A (10-10) slab of Ba3MnSb2O6 (#164) (slab thickness = 15.0 Å) was studied in r2SCAN, where its mean density of states in a window of roughly ±0.2 eV centred on E_F equals 0.169 states/eV per atom and its spin polarisation in the vicinity of the Fermi level equals 23.94 %.

Within mBJ, InGa2Al3Sb2P4 (#1) (remark: doubtful) is found to have an electron effective mass of 0.33 mₑ.